Within r2SCAN, boundary diffusion of Bi in fcc Ir along the Σ11 (113)[11̄0] symmetric tilt boundary (remark: this method missed its lab check) is found to have a vacancy-mediated migration barrier of substitutional Bi on Ir sites along [11̄0], as an Bi–vacancy pair of 2.66 eV and a vacancy-mediated migration barrier of substitutional Bi on Ir sites along [332̄], as an Bi–vacancy pair of 3.51 eV.